First-principles data

CuI on the (111) surface of copper / rev-vdW-DF2 / shortest Cu_ads–Cu_surf distance: 2.36 Å / shortest adsorbate-to-substrate I–Cu bond distance: 2.74 Å / r(Cu–I) within the adsorbate: 2.59 Å